DFT results

According to r2SCAN meta-GGA, Ge2In2STe4 (Cm) has a formation energy from the elements of -0.19 eV atom⁻¹.

According to r2SCAN meta-GGA, cubic perovskite barium titanate (biaxially strained by -0.8% in the (001) plane) has a strain-induced change in total energy of 1.811 meV per atom and an average in-plane stress (σxx + σyy)/2 (tensile > 0) of -2.895 GPa.

At the PET-OMat-S (machine-learned potential) level, K2NiF4-type barium orthoplumbate (external pressure of 10 GPa) (remark: without LO-TO splitting) shows a highest Γ-point phonon frequency of 644 cm-1.

According to GGA-PBEsol, a sheet of MoSeTe (remark: doubtful: it includes the strain energy of another functional's geometry) has a formation energy from the elements of -0.43 eV atom⁻¹.

At the PET-MAD-S 1.6 (machine-learned potential) level, YSc4N5 (I4/m) (biaxially strained by -2% in the (110) plane) (remark: without LO-TO splitting) shows a highest Γ-point phonon frequency of 584 cm-1.

At the GGA-PBEsol level, CuPt-ordered InAs0.5Sb0.5 (biaxially strained by -1.5% in the (10-10) plane) shows a cell volume per atom of 30.9 Å³ per atom.

At the AM05 level, NbMoCN (P3m1) (biaxially strained by +2.4% in the (0001) plane) shows a DOS near EF (about ±0.2 eV) of 0.378 states/eV per atom, a strain-induced change in total energy of 23.53 meV per atom and an average in-plane stress (σxx + σyy)/2 (tensile > 0) of 14.36 GPa.

According to r2SCAN+rVV10, Pb6C5Ge (R3) (remark: doubtful: it includes the strain energy of another functional's geometry) has a formation energy from the elements of 1.31 eV atom⁻¹.